At the r²SCAN level, substitutional S on the Al site at the Σ3 (111)[1-10] symmetric tilt grain boundary of CsCl-type RuAl (most stable site, one solute atom per 0.62 nm²) shows a nearest Ru neighbour distance from the S solute of 2.28 angstrom, a nearest Al neighbour distance from the S solute of 3.07 angstrom, a net atomic charge of the S solute (Bader) of -0.60 e and a site volume of the S solute from Voronoi tessellation of 13.3 Å^3.
At the B2GP-PLYP-D3(BJ)//ωB97X-D3(BJ) level, the gas-phase ion-pair formation e⁻ + iPr-fmd → CH3CHNCHNCH(CH3)2⁺ + CH3⁻ + e⁻ (parent molecule: the neutral radical of the N,N'-diisopropylformamidinato ligand) (remark: not checked against measurements) shows a thermodynamic energy threshold E_thr at 0 K of 9.46 eV.
According to r²SCAN, an O atom (bonded to 1 In and 3 Zn; 3.26 Å from the defect) at an O vacancy (charge +2; the missing O was bonded to 2 In and 1 Ga; nearest metals In at 2.6 Å, In at 2.6 Å, Zn at 2.8 Å, In at 2.9 Å and Ga at 3.1 Å) in amorphous InGaZnO4 (cooled at 270 K/ps) (remark: not checked against measurements; a learned potential made the glass; without the cell's charged background, about 0.2 eV higher per unit of positive charge; with the core hole its sign may differ) has an initial-state O 1s binding energy relative to the average for oxygen in the defect-free film of 0.33 eV and a defect-induced initial-state shift in the O 1s binding energy of the same atom of 0.47 eV.
According to HSE06+rVV10 on r²SCAN+rVV10 geometries, Sr single atom on pristine 2D hexagonal bilayer SiO2, free-standing (remark: the same calculation in r2SCAN+rVV10 missed its lab check) has an E_sheet + E_free atom − E_sheet+atom at the most stable site of 0.11 eV and a saddle-point energy for permeation relative to the free atom of 1.64 eV.
According to LAK on r²SCAN geometries, an O atom (bonded to 3 In at 2.05 to 2.08 Å) in amorphous InZnO_x (In/Zn = 5/1) (defect-free, quenched sample 1) (remark: such values missed their lab check; a learned potential made the glass) has a ¹⁷O quadrupolar coupling constant C_Q of 5.67 MHz.
According to r²SCAN+rVV10, the reaction MoCl5 → MoCl4* + Cl* (dissociative adsorption) on adsorbate-free α-Al2O3(0001) surface (1.37 nm² cell) (remark: the saddle covers only part of the step) has a zero-point-energy correction to the energy barrier from the initial state of the path of -0.01 eV and a ZPE correction to the transition state energy, referenced to the separated reactants of 0.00 eV.
According to PBEsol ΔSCF on r²SCAN+rVV10 geometries, a C atom (bonded to H and 2 C, and to W of the surface) of intact adsorbed Ru(EtCp)2 on bare (110)-oriented tungsten surface (coverage 0.88 per nm²) (remark: its lab check passed, but had no case like this; partly dissociated, with a bond stretched by over 18%) has a C 1s binding energy (referenced to the Fermi level, calibrated to one measured line) of 283.96 eV.
At the r²SCAN+rVV10 level, the etch step *Ni + *Cl → NiCl(g) (the Ni is an adatom, and takes Cl from the terrace) on NiAl(110) with a terrace Cl coverage of 1.1 nm⁻² (0.92 nm² cell) (remark: not checked against measurements; another form of the site takes a further ligand with no barrier) shows a forward activation energy of 0.06 eV and a reverse activation energy from the adsorbed products of 0.49 eV.
According to r²SCAN molecular dynamics, one impact of a neutral 42 eV Ar atom on (0001) facet of a graphite crystal (incident along the normal, on a line that passes 0.08 Å from C at the top and 1.36 Å from C at the top, slab at 0 K, depths below the host's highest atom, negative above it) (remark: one trajectory, not a mean) has a depth of the impinging particle after 0.9 fs of simulation time of -3.42 angstrom, a depth of the impinging particle after 5.5 fs of simulation time of -2.77 angstrom, a depth of the impinging particle after 10.1 fs of simulation time of -2.12 angstrom, a depth of the impinging particle after 15 fs of simulation time of -1.48 angstrom, a depth of the impinging particle after 19.8 fs of simulation time of -0.98 angstrom and a depth of the impinging particle after 22.3 fs of simulation time of -0.81 angstrom.
At the ωB97M-V//ωB97X-D3(BJ) level, the gas-phase oxidative addition IrCp(CO) + SiH2Cl2 → IrH(SiHCl2)Cp(CO) (remark: this method missed its lab check on transition metals' reaction enthalpies; strong spin-orbit coupling is left out) shows an enthalpy of reaction at 298 K of -324.0 kJ mol⁻¹, a ΔGr at 1 bar and 100 °C of -252.1 kJ mol⁻¹, a ΔGr at 1 bar and 200 °C of -232.0 kJ mol⁻¹, a ΔGr at 1 bar and 300 °C of -212.0 kJ mol⁻¹ and a ΔGr at 1 bar and 400 °C of -192.1 kJ mol⁻¹.
According to transition-state theory on ωB97M-V//r²SCAN+rVV10, the reaction SiMe3(NMe2) → SiMe3* + NMe2* (opening one of the surface's Si-O bonds; SiMe3(NMe2) = (dimethylamino)trimethylsilane) on SiO2(101) (α-cristobalite, 4.9 surface Cl/nm²) (1.63 nm² cell, gas at 10 Pa) (remark: r2SCAN+rVV10 missed its lab check on sticking probabilities; with estimated vibrations) has a log10 of the forward rate constant from the adsorbed state (s⁻¹) at 250 °C of -15.8.
According to ωB97X-D3(BJ), gaseous ZrCpH2⁻ (triplet, anion of: (cyclopentadienyl)dihydridozirconium) has a shortest Zr–C bond length (central atom to ligand) of 2.439 angstrom, a maximum centre-to-ligand Zr–C distance of 2.535 angstrom, a shortest Zr–H bond length (central atom to ligand) of 1.974 angstrom, a maximum centre-to-ligand Zr–H distance of 2.004 angstrom, a ∠(Cp–Zr–H)_min of 114 degrees and a widest Cp-Zr-H bond angle of 135 degrees.
At the CCSD(T)//PBE0-D3(BJ) level, the gas-phase reaction BCl2(OEt) → BCl2(OH) + C2H4 (remark: not checked against measurements) shows a one-step activation enthalpy at 298 K of 256.1 kJ mol⁻¹.
At the r²SCAN level, a N atom occupying an O lattice site next to an Al atom occupying a Zn lattice site in wurtzite OZn (charge 0, Cs symmetry, local vibrational mode: the 7th highest of 9, in a phonon gap) (remark: its lab check passed, but had no case like this) shows a Δω_harm (¹⁴N → ¹⁵N at the defect N) of -1.1 1/cm.
At the r²SCAN with HSE06 band edges + a polaron self-interaction correction level, Br on O's site in HfZrO4 (Cmmm) (on the 4g site with 1 Hf + 2 Zr neighbours at a mean 2.10 Å) (remark: this method missed its lab check on levels) shows a ZPL for capture of a valence-band hole (initial charge state 0) of 4.64 eV, a Franck–Condon shift for hole capture at charge 0 of 0.83 eV, an average phonon energy ⟨ħω⟩ for hole trapping at a defect of charge 0 of 73 meV, a lower bound on the HR factor for hole capture at charge 0 of 11.3, a classical hole capture barrier from the configuration coordinate diagram (initial charge 0) of 4.38 eV and a PL band width W(300 K) for hole capture by the 0 state of 0.62 eV.
At the r²SCAN+rVV10 level, wurtzite GaN with Ca on 16.7% of the cation sites and Si on 16.7% of the cation sites (stress-free, one quasi-random Ga32Ca8Si8N48 cell) shows a mean Born effective charge of Ga, ⊥ c of 2.68 e, a mean BEC of Ga along c of 2.77 e, a mean Born effective charge of Ca, ⊥ c of 2.21 e, a mean BEC of Ca along c of 2.28 e, a mean Born effective charge of Si, ⊥ c of 3.17 e and a mean BEC of Si along c of 3.23 e.
At the transition-state theory on optB88-vdW//r²SCAN+rVV10 level, MoO2Cl2 adsorbed on a full inhibitor layer of butylphosphonic acid (bound by BuPO3H2 → PC4H10O3* + ½ H2; 5.7 per nm²) on Ru (0001), bare (1.57 nm² cell, gas at 10 Pa) (remark: not checked against measurements; the adsorbed precursor is ionized, so this holds only at about one per cell; the reference layer relaxed to a lower form; with estimated vibrations) shows a log10 θeq of the intact molecule at 400 °C, neglecting reactions of -5.7.
According to r²SCAN+rVV10 on rescaled r²SCAN geometries, a S interstitial defect in NiSi (Pnma) (most stable site, S takes a site of Ni and pushes that atom out, S next to 2 Ni and 4 Si, host Ni displaced off the lattice sites, S taken from H2S with release of H2) (remark: not checked against measurements) has a dissolution energy neglecting zero-point vibrations of 3.63 eV and a heat of solution with the ZPE correction calculated in r2SCAN of 3.55 eV.
According to transition-state theory on r²SCAN+rVV10, the reaction CF3COOH → O2CCF3* + H* on amorphous HfO2 surface bearing 6.7 OH groups per nm² (1.19 nm² cell, gas at 10 Pa) (remark: this method missed its lab check on sticking probabilities; no saddle was found; one patch of a glass that a learned potential made; other bonds change too; the product can fall back, so it assumes a further step that takes 1 s) has a log10 of the net rate per site in s⁻¹ at 150 °C, ignoring competing reactions of 4.4, a log10 of the net rate per site in s⁻¹ at 250 °C, ignoring competing reactions of 3.0, a log10 of the net rate per site in s⁻¹ at 350 °C, ignoring competing reactions of 0.3 and a log10 of the net rate per site in s⁻¹ at 450 °C, ignoring competing reactions of -1.7.
At the HSE06 level, La3Ni3Zn (Cmcm) (r2SCAN structure, axes a < b < c) shows a ρ₀λ product along a (constant mean free path approximation) of 14.5 ×10⁻¹⁶ Ω m², a product of bulk resistivity and electron mean free path for current along b, with constant mean free path of 29.3 ×10⁻¹⁶ Ω m², a ρ₀λ product along c (constant mean free path approximation) of 22.1 ×10⁻¹⁶ Ω m² and a resistivity-mean free path product ρλ in the constant-λ approximation (from the orientationally averaged conductivity) of 20.3 ×10⁻¹⁶ Ω m².
According to rev-vdW-DF2, the band of the bend of SiH bonded to Ge and two Si (4 modes per cell) at the reacting site before the step H* + H* → H2(g) (at two bonded surface atoms (Si-H and Ge-H)) on (110)-oriented Si with H surface termination (1.3 nm² cell) has an intensity-weighted band center in the harmonic approximation of 605 1/cm.
According to B3LYP-D4/C-PCM, the aqueous cleavage of the Ga-N bond of [Ga(OH)3-NH2]⁻ (a cluster model of GaN in an alkali) by HCl (3 further explicit waters, etchant at 1 mol/L, its parts already together, a path on which the metal first binds the new group) (remark: this method missed its lab check; the metal has fewer neighbors than in many solids, so may react far more easily than its film; the metal may hold too few waters; ωB97M-V's barriers on metals are below measured ones) has a Gibbs energy change at 25 °C on going from the structure at the foot of the ωB97M-V barrier to the one at its top of 30.0 kJ mol⁻¹.
According to HSE06 on r²SCAN+rVV10 geometries, Pca21-phase Hf0.5Zr0.5O2 doped with 12.5% La and 6.25% Ge (cation-site basis) and containing 3.12% compensating O vacancies (O-site basis) (stress-free, one quasi-random Hf13Zr13La4Ge2O62 cell, uniform polarization reversal with oxygen crossing the cation planes, through Pbcm) (remark: not checked against measurements; includes an atom's hop to another site) has an energy barrier for polarization reversal of 209.8 meV per formula unit.
According to RPBE ΔSCF on r²SCAN+rVV10 geometries, a Cl atom (bonded to Si; one of 2 alike) of intact adsorbed Si2Cl6 on bare (111)-oriented rhodium surface (coverage 1.01 per nm²) (remark: its lab check passed, but had no case like this; at best metastable, as a reacted form is lower; a charge-transfer final state, so the main line may lie higher) has a Cl 2p3/2 binding energy (referenced to the Fermi level, calibrated to one measured line) of 199.71 eV.
According to r²SCAN ΔSCF on r²SCAN+rVV10 geometries, a C atom (bonded to 2 H and 2 C; one of 2 alike) of intact adsorbed BuSH on clean C54-TiSi2(001) (coverage 0.64 per nm²) (remark: not checked against measurements; the thin slab distorts; the surface is metastable, as it has a lower form; the hole is probably overscreened in this small cell) has a core-level C 1s binding-energy shift (relative to C bonded to 2 H and 2 C in gaseous BuSH, 1.52 and 1.53 Å from its heavy neighbours, after adding the adsorbate-free surface's work function) of -1.09 eV and a final-state (screening) part of the C 1s shift (relative to C bonded to 2 H and 2 C in gaseous BuSH, 1.52 and 1.53 Å from its heavy neighbours, after adding the adsorbate-free surface's work function) of -1.90 eV.
According to rev-vdW-DF2//PBE0-D3(BJ), the gas-phase reaction cyclo[C(CH2)CHCHCHCH] → cyclo[C(CH)CHCHCHCH] + H has a reaction enthalpy at 298 K of 463.7 kJ mol⁻¹.
At the ωB97X-D3(BJ) level, gaseous Ti(vinyl)(OMe)3⁻ (doublet, anion of: trimethoxo(vinyl)titanium) shows a Ti–C interatomic distance (central atom to ligand) of 2.149 angstrom, a shortest Ti–O bond length (central atom to ligand) of 1.895 angstrom, a maximum centre-to-ligand Ti–O distance of 1.920 angstrom, a smallest C–Ti–O bond angle of 104 degrees, a largest ∠C–Ti–O of 107 degrees and a smallest angle between two Ti–O bonds at the same Ti atom of 107 degrees.
At the ωB97X-D3(BJ) level, the oxidative addition reaction MoI4 + HCl → MoHClI4 in the gas phase shows a ΔS_rxn at 298 K and 1 bar of -134.3 J/(mol K) and a zero-point energy correction to the reaction enthalpy of 7.2 kJ mol⁻¹.
According to PBE0-D3(BJ)//ωB97X-D3(BJ), the gas-phase dissociative ionization e⁻ + RhCp(CO)2 → RhCp(CO) + CO⁺ + 2 e⁻ (remark: not checked against measurements; a ground state's spin is unsure) has a thermodynamic energy threshold E_thr at 0 K of 16.42 eV.
According to r²SCAN+rVV10, HCl adsorbed on clean Ge(100)-p(2×2) with tilted dimers, 0.8 molecules nm⁻² (1.28 nm² cell) (remark: this method missed its lab check on level shifts) has an energy of the slab's highest occupied electronic state, with the vacuum level at zero of -5.28 eV and a conduction band minimum of the slab relative to vacuum of -4.78 eV.
According to r²SCAN, hexagonal wurtzite AlN ((0001) film at -3% biaxial strain, uniform polarization reversal through the layered hexagonal structure) (remark: the same calculation in r2SCAN+rVV10 missed its lab check; real films switch at far lower fields) has an intrinsic coercive field for forward switching, from the steepest slope of the energy path of 53.9 MV/cm and a backward intrinsic coercive field (maximum-slope estimate from the switching path) of 54.0 MV/cm.
According to rev-vdW-DF2, the dissociation step *SiH2OH → *SiH2 + *OH on the (110) facet of Mo (remark: this method missed its lab check) has an Ea from the adsorbed reactant of 0.47 eV.